DFT results

| Compound | Space group | Functional | Calculated smallest direct gap [eV] | Theoretical density [g cm⁻³] | Formation energy ΔE$_{cp}$ relative to the most competing phases [meV/atom] |
|---|---|---|---|---|---|
| MgZnSeS | I2$_1$2$_1$2$_1$ | r2SCANh | 3.43 | 3.67 | 47 |